Compound  Symmetry  Case  Theory  Remark  Result
amorphous In-Ga-Zn oxide (In:Ga:Zn = 2:3:1)  -  O atom (neighbours Ga at 1.90 Å (which has 5 O), Ga at 2.01 Å (5 O), In at 2.17 Å (6 O), Ga at 2.19 Å (5 O); 2.4 Å from the defect) at an O vacancy (charge +2; the missing O was bonded to 1 In and 2 Ga; nearest metals In at 2.1 Å, Ga at 2.3 Å, Ga at 2.5 Å, Ga at 2.6 Å and Ga at 3.5 Å), 1 eV broadening, energy scale calibrated to ZnO's measured peak  LAK with a full core hole on r²SCAN geometries  such values missed their lab check; a learned potential made the glass  X-ray absorption onset E_onset at the O K edge (0.25 Mb criterion) 532.28 eV; O K-edge XAS centroid (528–548 eV) 538.72 eV; photon energy of the 1st of 2 absorption maxima at the oxygen K edge 534.8 eV; energy of the 2nd of 2 maxima in the oxygen K-edge X-ray absorption spectrum 540.9 eV
the gas-phase protolysis In(OH)Cl2 + H2O → In(OH)2Cl + HCl  -  -  PW6B95-D3(BJ)//ωB97X-D3(BJ)  -  298 K reaction enthalpy 81.9 kJ/mol
β-Si3N4(0001) (6.0 NH2/nm², 6.0 NH/nm²)  -  C atom (in a molecule with no bond to the surface; bonded to 2 H, N and C; one of 4 alike) of intact adsorbed SiH2(NEt2)2, surface concentration Γ = 0.67 nm⁻²  HSE06 ΔSCF on r²SCAN+rVV10 geometries  its lab check passed, but had no case like this  BE(C 1s) relative to E_vac of the surface prior to adsorption (single-line experimental calibration) 290.07 eV
thermal ALD of ZrSi2 onto the Si-terminated ZrSi2(021) substrate (c < a < b axis convention) with a ZrF4 → Si2Cl6 → H2 cycle  -  doses: 10 Pa for 2 s then 100 Pa for 10 s then 100 Pa for 10 s, with 5 s purges  a mean-field microkinetic model on optB88-vdW//rev-vdW-DF2 (worse than guessing on published processes)  this model missed its lab check; some by-products' volatility is assumed; no growth of ZrSi2; that may be false, as this functional puts deposition too far uphill  net Si loading per cycle at T = 100 °C 0.0077 atoms/nm²; net Zr loading per cycle at T = 100 °C 0.00 atoms/nm²; net Si loading per cycle at T = 200 °C 0.0089 atoms/nm²; net Zr loading per cycle at T = 200 °C 0.00 atoms/nm²; net Si loading per cycle at T = 300 °C 0.00 atoms/nm²; net Zr loading per cycle at T = 300 °C 0.00 atoms/nm²
clean Ru(0001) surface  -  surface Ru atom (bonded to 9 Ru, and to O of the adsorbate; level with the adsorbate-free surface's top heavy atom; one of 3 alike) beside intact adsorbed Ru(acac)3, surface concentration Γ = 0.63 nm⁻²  PBEsol ΔSCF on r²SCAN+rVV10 geometries  its lab check passed, but had no case like this; partly dissociated, with a bond stretched by over 18%  binding energy of the Ru 3d5/2 photoemission line (zero at the Fermi level, calibrated using one measured line) 279.93 eV; Ru 3d5/2 binding energy shift relative to the substrate peak -0.07 eV
gaseous Si(NMe2)2  -  name: bis(dimethylamido)silicon  binary-encounter-Bethe (BEB) theory on G0W0 levels//ωB97X-D3(BJ)  not checked against measurements  total electron ionization cross section at 50 eV 20.0 Å²; total electron ionization cross section at 70 eV 20.9 Å²; total electron ionization cross section at 100 eV 20.1 Å²; total electron ionization cross section at 200 eV 15.7 Å²; total electron ionization cross section at 500 eV 9.06 Å²; total electron ionization cross section at 1000 eV 5.46 Å²
IGZO  P2/m  Hf–Zn defect pair (Hf_In–Zn_Ga), Ga and Zn ordered in rows, charge +1, spin 1/2, on the In site with 6 O at a mean 2.19 Å, about Cs symmetry, nucleus: Ga with 5 O at 1.88 to 1.99 Å, 1.94 Å from the atom with the most spin  DD-PBE0 on HSE06 geometries  -  ⁶⁹Ga quadrupole coupling constant 24.2 MHz; ∫(ρ↑ − ρ↓) dV over the atom's Voronoi cell -0.010 electrons
titanium silicocarbide  P6_3/mmc  vacancy-mediated Sc diffusion, substituting for Si, as a complex with a vacant Si site  PBEsol on r²SCAN geometries  the same calculation in r2SCAN missed its lab check; diffusion in real samples may be far faster  E_a for diffusion, equilibrium c_v, vs. bulk Si 3.51 eV
cubic indium(III) oxide  -  Be atom occupying an In lattice site (Be_In), charge +1, spin 1, on the In site with 6 O at a mean 2.19 Å, about C1 symmetry, nucleus: In with 6 O at 2.12 to 2.27 Å, 2.23 Å from the atom with the most spin  DD-PBE0 on HSE06 geometries  a lower, rearranged state exists  quadrupolar coupling constant C_Q of ¹¹⁵In 129 MHz; ∫(ρ↑ − ρ↓) dV over the atom's Voronoi cell -0.006 electrons
uncovered TiN(100) surface  -  reaction InMe3 → InMe2* + Me* (dissociative adsorption), 1.16 nm² simulation cell  r²SCAN+rVV10  a structure isn't fully relaxed  TS bond length of the In–C bond that is cleaved 2.87 Å; minimum possible magnitude of the imaginary frequency at the saddle point 71 1/cm
HfO2 (amorphous) contacted on both sides by TiN(001)  -  O atom (bonded to 2 Hf at 2.03 to 2.17 Å and 1 Ti at 2.15 Å; bonded to the added Ti; 4.3 Å into the amorphous HfO2 from the electrode's outer plane) at Ti on Hf's site (2.1 Å into the amorphous HfO2 from the electrode's outer plane) in a stack  PBEsol ΔSCF on r²SCAN geometries  atoms' shifts narrowly missed their lab check; one small model of the interface; the stack has a lower, rebuilt form; the shift's zero is unsure by a few tenths of an eV  O 1s core-level shift (CLS) referenced to the average binding energy 3 to 5.5 Å from the metal in amorphous HfO2 with the defect absent -0.25 eV; O 1s core-level shift in the initial-state approximation, referenced to the average over sites 3–5.5 Å from the metal in defect-free a-HfO2 -0.11 eV; final-state (screening) contribution to the O 1s binding-energy shift with respect to the mean peak position 3–5.5 Å from the metal in amorphous HfO2 without the defect -0.14 eV
wurtzite aluminum nitride  P6_3mc  Li–H defect pair (Li_Al–H_i), charge 0, spin 1/2, about Cs symmetry, nucleus: Al with 4 N at 1.87 to 1.89 Å, 1.89 Å from the atom with the most spin, mean of 2 alike  r²SCAN on HSE06 geometries  the isotropic part lacks core polarization  isotropic hyperfine parameter a for ²⁷Al -27.0 MHz; ²⁷Al anisotropic hyperfine constant b (A∥ = a + 2b) 0.76 MHz